According to r²SCAN, the H interstitial neighboring a vanadium substitutional on Si in 4H-silicon carbide (4H polytype, charge +2, on the Si site with 4 C at 1.88 to 1.89 Å, atom: Si with 4 C at 1.84 to 1.97 Å and 1 V at 2.52 Å, 2.5 Å from the defect) has a Bader charge of Si (ground state) of 2.69 e and a change in the Bader charge of Si (from the perfect crystal) of -0.04 e.

At the r²SCAN level, the Pt_Si defect in β-silicon nitride (#176) (charge -2, atom: Si with 4 N at 1.69 to 1.80 Å and 1 Pt at 2.42 Å, 2.4 Å from the defect) (remark: the ground state's spin is unsure) shows a Bader charge of Si (ground state) of 3.06 e and a change in the Bader charge of Si (from the perfect crystal) of -0.02 e.

At the r2SCAN on r2SCAN+rVV10 geometries level, a Si atom (in SiH3; bonded to 3 H, and to Si of the surface) of reacted Si2H6 (split into SiH3 (on Si) and H4OSi (with OH from the slab, with no bond to the surface)) on Si0.5Ge0.5(100) surface with OH bound to the Si atom and H to the Ge atom of each dimer, on alternating sides of the row (adsorbed at an areal density of 0.82/nm²) (remark: one random arrangement of the alloy; other products may be lower) shows a Bader charge of Si (ground state) of 1.89 e, a Bader charge of Si (with the core hole, counting its charge) of 0.85 e and an adsorbate's gain of Bader electrons with the core hole (which overstates the charge transfer) of 0.81.

At the r2SCAN on r2SCAN+rVV10 geometries level, a surface Si atom (bonded to Cl and 2 Si, and to O of the adsorbate; 1.9 Å below the adsorbate-free surface's top heavy atom; one of 2 alike) beside reacted SOCl2 (split into Cl2S (with no bond to the surface) and O (on Si)) on Cl/Si(100)-(2×1) (1 ML, one Cl per dimer atom) (adsorbed at an areal density of 0.85/nm²) (remark: other products may be lower) shows a Bader charge of Si (ground state) of 1.58 e and a Bader charge of Si (with the core hole, counting its charge) of 0.68 e.